| crystal | space group | case | method | remark | result |
|---|---|---|---|---|---|
| InGaZnO4 | P2/m | Pt on Ga's site, Ga and Zn ordered in rows, charge 0, spin 1/2, about Cs symmetry, nucleus: O with 1 Ga at 1.83 Å, 1 Zn at 2.01 Å and 1 Pt at 2.02 Å, 2.02 Å from the atom with the most spin, mean of 2 alike | PBEsol on HSE06 geometries | - | isotropic ¹⁷O hyperfine constant A_iso -3.72 MHz; ¹⁷O axial hyperfine parameter b with A∥ = a + 2b -7.93 MHz; ¹⁷O NQCC 5.82 MHz; N↑ − N↓ in the atom's Voronoi cell 0.050 electrons |
| reaction Ir(EtCp)(chd)* → Ir(cyclo[C(CHCH3)CHCHCHCH])(chd)* + H* on Ir(211) | - | chd: 1,3-cyclohexadiene | harmonic transition-state theory on optB88-vdW//rev-vdW-DF2 | the same calculation in rev-vdW-DF2 missed its lab check on barriers; the saddle is mainly another motion than the bond's breaking | log10 of the rate constant of the forward reaction in s⁻¹ at 200 °C 8.7; log10 of the rate constant of the forward reaction in s⁻¹ at 300 °C 9.3; log10 of the rate constant of the forward reaction in s⁻¹ at 400 °C 9.8; log₁₀(k_−1/s⁻¹), reverse step, per site with θ = 1 for each reacting adsorbate, T = 300 °C -2.5; log10 of the reaction probability per incident gas molecule at 300 °C 0.0 |
| the reaction TiI* → Ti* + I* on Si-terminated C49-TiSi2(021) (axes a < c < b) | - | - | RPBE//rev-vdW-DF2 | the surface itself rearranges | forward activation barrier from the adsorbed reactant 1.06 eV |
| H-capped Si(111) (every first-layer Si bearing a single H) | - | ordered monolayer of the alkene C14H12 (Si-H* + R-CH=CH2 → Si-CH2CH2R*, R = biphenyl-4-yl) | rev-vdW-DF2 | this kind of calculation missed its lab check | most favourable monolayer density in terms of energy per molecule (of 3.13, 3.91 and 5.21) 3.91 molecules/nm² |
| Cl_Si at the (211) twin boundary in C11b MoSi2 | - | solute coverage of one atom per 0.85 nm² | RPBE | not checked against measurements | ΔW_sep per solute atom (Rice-Wang), solute at the most stable site of either fracture surface, negative for embrittlement -3.51 eV |
| a single Cu adatom on Co(0001) with Mg in a quarter of its top layer | - | - | RPBE | the same calculation in r2SCAN+rVV10 missed its lab check on metal adatoms; the added element's arrangement is assumed | E_b of the adatom relative to the free atom (negative = bound) -2.883 eV |
| electron-induced loss of a singly charged fluorine cation from gas-phase WFCl2 leaving neutral WCl2 and 2 free electrons | - | - | PBE0-D3(BJ)//ωB97X-D3(BJ) | not checked against measurements; a ground state's spin is unsure | thermodynamic threshold energy at 0 K 23.05 eV |
| N-terminated (111) interface of NaCl-structure TiN with (111)-oriented FCC Al | - | lowest layer listed first, strain within 3%, close-packed rows parallel | PBEsol + Landauer transport | the same calculation in r2SCAN missed its lab check on sharp joins of pure metals; an idealized interface | RA product 1.73 fΩ m²; avg. electron reflectance as seen from the bottom TiN side 69.1 %; average electron reflection coefficient, incident from the top Al 70.7 %; area-normalized Landauer conductance 0.4034 ×10¹⁵ S/m² |